DFT results

C13H10CdCl2N6 (P-1); r2SCAN+rVV10; volume 11.2 Å³/atom